InGaSeS [P-3m1], at 300 K / r2SCAN+rVV10 / median heat-carrier MFP: 77 nm / median heat-carrier speed: 1.9 km s⁻¹ / median lifetime of heat-carrying phonons: 36 ps
ZnTa2O6 [P321, no. 150], calculated at 600 K / r2SCAN / median heat-carrier MFP: 19 nm / median heat-carrier speed: 2.9 km s⁻¹ / median lifetime of heat-carrying phonons: 6.6 ps
Rb2CuVS4 [Fddd, no. 70], calculated at 300 K / r2SCAN+rVV10 / median heat-carrier MFP: 8.9 nm / median heat-carrier speed: 1.9 km s⁻¹ / median lifetime of heat-carrying phonons: 5.0 ps
BaIn2Te4 [P4/nbm], at 600 K / r2SCAN+rVV10 / median heat-carrier MFP: 18 nm / median heat-carrier speed: 1.4 km s⁻¹ / median lifetime of heat-carrying phonons: 11 ps
SrAl2Se4 [Cccm, no. 66], calculated at 300 K / r2SCAN+rVV10 / median heat-carrier MFP: 20 nm / median heat-carrier speed: 2.0 km s⁻¹ / median lifetime of heat-carrying phonons: 9.9 ps
AgAuIn2O4 [P-6m2, no. 187], calculated at 600 K / r2SCAN / median heat-carrier MFP: 40 nm / median heat-carrier speed: 2.6 km s⁻¹ / median lifetime of heat-carrying phonons: 13 ps
AlPSe [C2/m, no. 12], calculated at 300 K / r2SCAN+rVV10 / median heat-carrier MFP: 47 nm / median heat-carrier speed: 2.6 km s⁻¹ / median lifetime of heat-carrying phonons: 17 ps
quartz-type BPO4, calculated at 600 K / r2SCAN / median heat-carrier MFP: 12 nm / median heat-carrier speed: 4.5 km s⁻¹ / median lifetime of heat-carrying phonons: 2.5 ps
AuP [Imma, no. 74], calculated at 300 K / r2SCAN / median heat-carrier MFP: 66 nm / median heat-carrier speed: 2.0 km s⁻¹ / median lifetime of heat-carrying phonons: 41 ps
La15GdO24 [C2], at 600 K / r2SCAN / median heat-carrier MFP: 41 nm / median heat-carrier speed: 2.6 km s⁻¹ / median lifetime of heat-carrying phonons: 11 ps
RbLuBeF6 [P21/m, no. 11], calculated at 600 K / r2SCAN / median heat-carrier MFP: 9.9 nm / median heat-carrier speed: 2.3 km s⁻¹ / median lifetime of heat-carrying phonons: 3.7 ps
Na3AsS3 [P213, no. 198], calculated at 300 K / r2SCAN / median heat-carrier MFP: 7.4 nm / median heat-carrier speed: 2.2 km s⁻¹ / median lifetime of heat-carrying phonons: 2.9 ps
PdP2O7 [P21/c, no. 14], calculated at 600 K / r2SCAN / median heat-carrier MFP: 32 nm / median heat-carrier speed: 3.5 km s⁻¹ / median lifetime of heat-carrying phonons: 8.1 ps
CuMn2CrO6 [P1], at 300 K / r2SCAN+U / median heat-carrier MFP: 55 nm / median heat-carrier speed: 3.9 km s⁻¹ / median lifetime of heat-carrying phonons: 12 ps
Bi2MgZrO6 [R3, no. 146], calculated at 300 K / r2SCAN / median heat-carrier MFP: 35 nm / median heat-carrier speed: 2.5 km s⁻¹ / median lifetime of heat-carrying phonons: 14 ps
Mg4B6O12S [I-43m, no. 217], calculated at 600 K / r2SCAN / median heat-carrier MFP: 51 nm / median heat-carrier speed: 4.7 km s⁻¹ / median lifetime of heat-carrying phonons: 7.8 ps
Sr2PdSn2O8 [C2/m], at 300 K / r2SCAN / median heat-carrier MFP: 81 nm / median heat-carrier speed: 2.9 km s⁻¹ / median lifetime of heat-carrying phonons: 25 ps
Sr2MgBiSb [Cmc21, no. 36], calculated at 300 K / r2SCAN+rVV10 / median heat-carrier MFP: 21 nm / median heat-carrier speed: 1.6 km s⁻¹ / median lifetime of heat-carrying phonons: 12 ps
Ba2SnTe2S2 [P21/m, no. 11], calculated at 300 K / r2SCAN+rVV10 / median heat-carrier MFP: 14 nm / median heat-carrier speed: 1.6 km s⁻¹ / median lifetime of heat-carrying phonons: 7.8 ps
Y4TeSe5 [C2/m, no. 12], calculated at 600 K / r2SCAN+rVV10 / median heat-carrier MFP: 9.0 nm / median heat-carrier speed: 1.8 km s⁻¹ / median lifetime of heat-carrying phonons: 5.3 ps
Y3Cu3Sb4 [I-43d, no. 220], calculated at 600 K / r2SCAN / median heat-carrier MFP: 12 nm / median heat-carrier speed: 2.4 km s⁻¹ / median lifetime of heat-carrying phonons: 4.6 ps
FeON [I4/mmm, no. 139], calculated at 300 K / r2SCAN / median heat-carrier MFP: 11 nm / median heat-carrier speed: 3.3 km s⁻¹ / median lifetime of heat-carrying phonons: 2.9 ps
BaLaAlO4 [P212121, no. 19], calculated at 300 K / r2SCAN / median heat-carrier MFP: 24 nm / median heat-carrier speed: 2.5 km s⁻¹ / median lifetime of heat-carrying phonons: 7.7 ps
BaCaAg2As2 [P-3m1, no. 164], calculated at 300 K / r2SCAN+rVV10 / median heat-carrier MFP: 16 nm / median heat-carrier speed: 2.0 km s⁻¹ / median lifetime of heat-carrying phonons: 7.3 ps
Ba4CaTe5 [R-3m, no. 166], calculated at 300 K / r2SCAN+rVV10 / median heat-carrier MFP: 23 nm / median heat-carrier speed: 1.5 km s⁻¹ / median lifetime of heat-carrying phonons: 14 ps
Sr2MnHfO6 [C2/m, no. 12], calculated at 600 K / r2SCAN+U / median heat-carrier MFP: 1.3 nm / median heat-carrier speed: 2.6 km s⁻¹ / median lifetime of heat-carrying phonons: 0.60 ps
MnAl2Te4 [I-4, no. 82], calculated at 300 K / r2SCAN+rVV10 / median heat-carrier MFP: 81 nm / median heat-carrier speed: 1.7 km s⁻¹ / median lifetime of heat-carrying phonons: 39 ps
MnCr2Se3S [Cm], at 600 K / r2SCAN / median heat-carrier MFP: 10 nm / median heat-carrier speed: 2.5 km s⁻¹ / median lifetime of heat-carrying phonons: 4.1 ps
Y(CN2)F [Cmcm, no. 63], calculated at 600 K / r2SCAN / median heat-carrier MFP: 7.3 nm / median heat-carrier speed: 3.4 km s⁻¹ / median lifetime of heat-carrying phonons: 2.0 ps
Si2BP [I-42d, no. 122], calculated at 600 K / r2SCAN / median heat-carrier MFP: 180 nm / median heat-carrier speed: 5.2 km s⁻¹ / median lifetime of heat-carrying phonons: 32 ps
SrZnB2O5 [C2, no. 5], calculated at 600 K / r2SCAN / median heat-carrier MFP: 8.3 nm / median heat-carrier speed: 3.0 km s⁻¹ / median lifetime of heat-carrying phonons: 2.5 ps
BaErCuSe3 [Cmcm, no. 63], calculated at 600 K / r2SCAN+rVV10 / median heat-carrier MFP: 12 nm / median heat-carrier speed: 1.8 km s⁻¹ / median lifetime of heat-carrying phonons: 6.6 ps